Simulation summary

| Crystal | System | Theory | Remark | Result |
|---|---|---|---|---|
| HCl attack on a GaF₂(H₂O)-NHGa(OH)₂(H₂O) cluster representing GaN with Ga–N bond rupture in aqueous medium | 3 extra explicit H2O, [preassociated etchant] = 1 M, via initial coordination of the entering group to the metal | PBE0-D3(BJ)/SMD//B3LYP-D4 | this method missed its lab check; includes the metal's uptake of water; the metal may hold too few waters; forms with a further bridge, which can be much lower, were left out | ΔG of the reactant complex vs. separated reactants (25 °C) -22.8 kJ mol⁻¹; ΔG‡(TS1) vs. separated reactants (Ga–Cl formation, 25 °C) -9.1 kJ mol⁻¹; Gibbs energy with respect to the infinitely separated reactants of the intermediate with the bond intact and a new group other than water coordinated to the metal at 25 °C -40.8 kJ mol⁻¹; Gibbs free energy of TS2 (Ga–N bond cleavage with H transfer) relative to the separated reactants at 25 °C 32.3 kJ mol⁻¹; Gibbs free energy of the product complex relative to the separated reactants at 25 °C -54.5 kJ mol⁻¹ |
| the aqueous cleavage of the Ta-N bond of TaO(OH)2-NHTaO(OH)2 (a cluster model of the oxidised surface of a nitride of Ta) by HF | 3 further explicit waters, etchant at 1 mol/L, a path on which the metal first binds the new group | r2SCAN-D4/SMD//B3LYP-D4 | this method missed its lab check; includes the metal's uptake of water; the metal may hold too few waters; forms with a further bridge, which can be much lower, were left out | ΔG of the reactant complex vs. separated reactants (25 °C) -103.9 kJ mol⁻¹; free energy of TS1 (Ta–F formation with H transfer) relative to the isolated reactants at 25 °C -92.0 kJ mol⁻¹; Gibbs energy with respect to the infinitely separated reactants of the intermediate with the bond intact and a new group other than water coordinated to the metal at 25 °C -152.8 kJ mol⁻¹; Gibbs free energy of TS2 (Ta–N bond cleavage with H transfer) relative to the separated reactants at 25 °C -105.6 kJ mol⁻¹ |
| H₃O⁺-assisted cleavage of the Si–N bond of SiF₃-NHSi(NH₂)₃ (a Si3N4 model cluster) by HF in water | associative reaction path, 1 M etchant as a preformed complex, 3 added explicit waters | r2SCAN-D4/SMD//B3LYP-D4 | this method missed its lab check | ΔG of the reactant complex vs. separated reactants (25 °C) -28.9 kJ mol⁻¹; Gibbs energy change at 25 °C on going from the separated reactants to transition state 1 (Si-F formation accompanied by 2 H transfers) -23.8 kJ mol⁻¹; ΔG(INT1, adduct) at 25 °C relative to separated reactants -77.8 kJ mol⁻¹; Gibbs free energy of the second transition state (H transfer) relative to the separated reactants at 25 °C -45.5 kJ mol⁻¹; ΔG of the second intermediate vs. separated reactants (adduct, 25 °C) -59.2 kJ mol⁻¹; ΔG(isolated reactants → TS3) at 25 °C with the Si-O bond forming in TS3 -48.5 kJ mol⁻¹ |
| aqueous-phase hydrolysis of the Si-N linkage by H₃O⁺ in the SiF₃-NHCH₃ cluster representing SiCN | explicit solvation by 3 further H2O, 1 mol dm⁻³ etchant, by an associative mechanism | ωB97M-V/C-PCM//B3LYP-D4 | this method missed its lab check; probably too high, as the hydronium must stay beside the bond | ΔG of the reactant complex vs. separated reactants (25 °C) 44.9 kJ mol⁻¹; ΔG‡(TS1) vs. separated reactants (Si–O formation, 25 °C) 38.0 kJ mol⁻¹; ΔG(INT1, adduct) at 25 °C relative to separated reactants -21.4 kJ mol⁻¹; Gibbs free energy of the second transition state (H transfer) relative to the separated reactants at 25 °C -19.5 kJ mol⁻¹; ΔG of the second intermediate vs. separated reactants (adduct, 25 °C) -24.9 kJ mol⁻¹; Gibbs free energy change from the isolated reactants to the third transition state (coupled Si-N cleavage and H transfer) at 25 °C 24.9 kJ mol⁻¹ |
| the aqueous cleavage of the Ge-Si bond of GeH2(SiH3)-SiH3 (a cluster model of SiGe) by HF2⁻ | 6 further explicit waters, etchant at 1 mol/L, direct path with no adduct | LC-ωPBE-D3(BJ)/SMD//B3LYP-D4 | this method missed its lab check | ΔG of the reactant complex vs. separated reactants (25 °C) 27.0 kJ mol⁻¹; Gibbs energy of the transition state relative to the separated reactants (Si-F forms, Ge-F forms, Ge-Si breaks and H transfer, 25 °C) 171.1 kJ/mol; Gibbs free energy of the product complex relative to the separated reactants at 25 °C 28.8 kJ mol⁻¹ |
| hydrolytic cleavage of the aluminum–nitrogen bond of the AlN model compound AlCl₂(H₂O)-NHAl(OH)₂(H₂O) by H2O in an aqueous medium | extra explicit H2O: 3, medium: pure water, reaction: hydrolysis | LC-ωPBE-D3(BJ)/SMD//B3LYP-D4 | this method missed its lab check; includes the metal's uptake of water; the metal may hold too few waters; forms with a further bridge, which can be much lower, were left out | ΔG of the reactant complex vs. separated reactants (25 °C) -19.8 kJ mol⁻¹; Gibbs energy of the transition state relative to the separated reactants (Al-N breaking and H transfer, 25 °C) 46.3 kJ mol⁻¹; Gibbs free energy of the product complex relative to the separated reactants at 25 °C -63.6 kJ mol⁻¹ |
| aqueous cleavage of the Si-Si bond of SiF3-SiH2BH3⁻ (a cluster model of boron-doped silicon) by water | associative route in pure H₂O, 3 explicit waters in addition to the reactants | ωB97M-V/C-PCM//B3LYP-D4 | this method missed its lab check | ΔG of the reactant complex vs. separated reactants (25 °C) 26.1 kJ mol⁻¹; Gibbs energy change at 25 °C on going from the separated reactants to transition state 1 (Si-O formation accompanied by 2 H transfers) 75.2 kJ mol⁻¹; free energy ΔG of the reaction intermediate referenced to infinitely separated reactants (adduct, 25 °C) 57.5 kJ mol⁻¹; ΔG(TS2) vs. separated reactants (Si-Si breaks, H transfer, 25 °C) 150.0 kJ mol⁻¹; Gibbs free energy of the product complex relative to the separated reactants at 25 °C -73.7 kJ mol⁻¹ |
| hydrolytic cleavage of the yttrium–oxygen bond of the Y₂O₃ model compound Y(OH)₂(H₂O)-OY(OH)₂(H₂O) by H2O in an aqueous medium | extra explicit H2O: 3, medium: pure water, reaction: hydrolysis | ωB97M-V/SMD//B3LYP-D4 | this method missed its lab check; includes the metal's uptake of water; the metal may hold too few waters; forms with a further bridge, which can be much lower, were left out | ΔG of the reactant complex vs. separated reactants (25 °C) -73.3 kJ mol⁻¹; relative Gibbs free energy of the Y–O cleavage TS at 25 °C (separated reactants = 0) -36.6 kJ mol⁻¹; Gibbs free energy of the product complex relative to the separated reactants at 25 °C -45.7 kJ mol⁻¹ |
| hydrolytic cleavage of the silicon–oxygen bond of the SiO₂ model compound Si(OH)₂F-OSiH₃ by H2O in an aqueous medium | associative route in pure H₂O, 6 explicit waters in addition to the reactants | PBE0-D3(BJ)/SMD//B3LYP-D4 | this method missed its lab check | ΔG of the reactant complex vs. separated reactants (25 °C) 2.8 kJ mol⁻¹; ΔG‡(TS1) vs. separated reactants (Si–O formation, 25 °C) 39.3 kJ mol⁻¹; ΔG(INT1, adduct) at 25 °C relative to separated reactants 30.7 kJ mol⁻¹; ΔG of the second intermediate vs. separated reactants (adduct, 25 °C) 42.3 kJ mol⁻¹; Gibbs energy of the third reaction intermediate (adduct) minus the summed Gibbs energies of the individual reactants at 25 °C 46.1 kJ mol⁻¹; Gibbs free energy of the product complex relative to the separated reactants at 25 °C 13.5 kJ mol⁻¹ |
| Si–O bond cleavage in the silicon oxynitride cluster model Si(OH)₃-OSi(NH₂)₃ by HF in aqueous solution | explicit solvation by 3 further H2O, 1 mol dm⁻³ etchant, by an associative mechanism | ωB97M-V/C-PCM//B3LYP-D4 | this method missed its lab check | ΔG of the reactant complex vs. separated reactants (25 °C) -13.6 kJ mol⁻¹; ΔG‡(TS1) vs. separated reactants (Si–F formation, 25 °C) 19.1 kJ mol⁻¹; free energy ΔG of the reaction intermediate referenced to infinitely separated reactants (adduct, 25 °C) -8.6 kJ mol⁻¹; ΔG of TS2 vs. separated reactants (Si–O cleavage, 25 °C) 29.0 kJ mol⁻¹; Gibbs free energy of the product complex relative to the separated reactants at 25 °C 10.3 kJ mol⁻¹ |
| aqueous oxidation of the Ge-Ge bond of GeH3-GeH3 (a cluster model of germanium) by H2O2 with NH3 | extra explicit H2O: 3, etchant: 1 M and preassociated, oxidation: single-step | LC-ωPBE-D3(BJ)/SMD//B3LYP-D4 | this method missed its lab check | ΔG of the reactant complex vs. separated reactants (25 °C) 24.9 kJ mol⁻¹; ΔG‡ (separated-reactant reference), 2 Ge-O bonds form while Ge-Ge and O-O break, 25 °C 171.8 kJ mol⁻¹; Gibbs free energy of the product complex relative to the separated reactants at 25 °C -318.2 kJ mol⁻¹ |
| aqueous cleavage of the Si-O bond of SiH2(SiH3)-OH (a cluster model of silicon) by acid hydrolysis with H3O⁺ | explicit solvation by 3 further H2O, 1 mol dm⁻³ etchant, by an associative mechanism | PBE0-D3(BJ)/SMD//B3LYP-D4 | this method missed its lab check; probably too high, as the hydronium must stay beside the bond | ΔG of the reactant complex vs. separated reactants (25 °C) 22.5 kJ mol⁻¹; free energy ΔG of the reaction intermediate referenced to infinitely separated reactants (adduct, 25 °C) 49.0 kJ mol⁻¹; Gibbs free energy of the product complex relative to the separated reactants at 25 °C 25.6 kJ mol⁻¹ |
| hydrolytic cleavage of the zirconium–oxygen bond of the ZrO₂ model compound Zr(OH)₃-OZr(OH)₃ by H2O in an aqueous medium | extra explicit H2O: 4, medium: pure water, reaction: hydrolysis | PBE0-D3(BJ)/SMD//B3LYP-D4 | this method missed its lab check; includes the metal's uptake of water; the metal may hold too few waters; forms with a further bridge, which can be much lower, were left out | ΔG of the reactant complex vs. separated reactants (25 °C) -62.8 kJ mol⁻¹; relative Gibbs free energy of the Zr–O cleavage TS at 25 °C (separated reactants = 0) -17.9 kJ mol⁻¹; Gibbs free energy of the product complex relative to the separated reactants at 25 °C -39.8 kJ mol⁻¹ |
| aqueous oxidation of the Si(OH)F-Si back bond at an edge site of an H-capped Si10 cluster modelling silicon (100), by peracetic acid with HF | +3 explicit H2O, [preassociated etchant] = 1 M, stepwise oxidation | ωB97M-V/C-PCM//B3LYP-D4 | this method missed its lab check | ΔG of the reactant complex vs. separated reactants (25 °C) 24.0 kJ mol⁻¹; ΔG(INT1, adduct) at 25 °C relative to separated reactants 53.6 kJ mol⁻¹; ΔG of the second intermediate vs. separated reactants (adduct, 25 °C) 33.9 kJ mol⁻¹; Gibbs energy of the third transition state relative to the separated reactants (Si-O forms, Si-Si breaks, O-O breaks and 4 H transfers, 25 °C) 66.9 kJ/mol; Gibbs free energy of the product complex relative to the separated reactants at 25 °C -511.3 kJ mol⁻¹ |
| Si–F bond cleavage in Si(OH)₃-F by OH⁻ in aqueous solution | associative path, 1 extra explicit water, 1 M etchant | DLPNO-CCSD(T)/CBS//B3LYP-D4 plus ωB97M-V/SMD solvation | this method missed its lab check; with so few waters the separated reactants lie too high, so the etchant seems too reactive | ΔG of the reactant complex vs. separated reactants (25 °C) -40.8 kJ mol⁻¹; free energy of TS1 (Si–O formation with H transfer) relative to the isolated reactants at 25 °C 7.9 kJ mol⁻¹; free energy ΔG of the reaction intermediate referenced to infinitely separated reactants (adduct, 25 °C) -49.0 kJ mol⁻¹; ΔG of TS2 vs. separated reactants (Si–F cleavage, 25 °C) -33.4 kJ mol⁻¹; Gibbs free energy of the product complex relative to the separated reactants at 25 °C -49.3 kJ mol⁻¹ |
| the aqueous cleavage of the Si-O bond of Si(CF3)(OH)2-OSiH3 (a cluster model of a low-k film or a silane's monolayer) by F⁻ | 3 further explicit waters, etchant at 1 mol/L, associative path | r2SCAN-D4/SMD//B3LYP-D4 | this method missed its lab check | ΔG of the reactant complex vs. separated reactants (25 °C) -6.1 kJ mol⁻¹; ΔG‡(TS1) vs. separated reactants (Si–F formation, 25 °C) 11.8 kJ mol⁻¹; free energy ΔG of the reaction intermediate referenced to infinitely separated reactants (adduct, 25 °C) -24.0 kJ mol⁻¹; ΔG of TS2 vs. separated reactants (Si–O cleavage, 25 °C) 42.8 kJ mol⁻¹; Gibbs free energy of the product complex relative to the separated reactants at 25 °C -11.5 kJ mol⁻¹ |